{"formula": "fluorite-type SrCl₂", "sg": "Fm3̄m, No. 225", "case": "1.5 GPa", "xc": "DFT-PBEsol", "remark": "without LO-TO splitting", "top zone-centre optical mode [1/cm]": 192}